Simulation summary

formula	symmetry	system	method	remark	result
Ba2SrSnO(101) surface	Imma, no. 74	outermost layer half a layer of Sr, subsurface Ba2Sn2	r2SCAN+rVV10	-	workfunction 2.49 eV
Ag2GaBS4	I-4, no. 82	Si incorporated on the Ga sublattice	DD-RSH-CAM	-	(1+/1-) thermodynamic transition level above the valence band edge 2.45 eV; (1+/1-) thermodynamic transition level below the conduction band edge 0.78 eV
In6IrO12	R-3, no. 148	In vacancy hopping, ion charge: 3, path: the easiest	HSE06 on a learned potential's paths	-	migration barrier E_m 1.78 eV
Al2CS	I-42d	C on S's site	r2SCAN with HSE06 band edges	further charges may be stable	number of unpaired electrons in the +4 charge state 0.00; number of unpaired electrons in the +3 charge state 1; number of unpaired electrons in the +2 charge state 0.00; number of unpaired electrons in the -1 charge state 1; number of unpaired electrons in the -2 charge state 0.00
GexSn1−xSe (x = 0.104)	Pnma, no. 62	substitutionally disordered alloy	r2SCAN+rVV10	-	ΔH_mix 2.4 meV atom⁻¹; interaction parameter Ω 0.051 eV per shared site; calculated density 5.96 g cm⁻³; relative volume of mixing ΔV_mix/V_Vegard 0.2 %
AgInTiS3	Cmcm	(011) surface, ending in S over S and In	r2SCAN	-	outward relaxation of surface S atoms relative to the slab center 0.06 Å
zinc-blende GaP	F-43m	Si on Ga's site next to Te on P's site	r2SCAN	-	binding energy of the complex ((Si_Ga–Te_P) (q = +2) formed from Si_Ga (q = +1) + Te_P (q = +1), positive = bound) -0.53 eV
BaCu(CO3)F2	Pbcm	neutral O vacancy, site 4d at 0.12 0.8 0.25, O-rich	r2SCAN	-	defect formation enthalpy ΔH_f 3.80 eV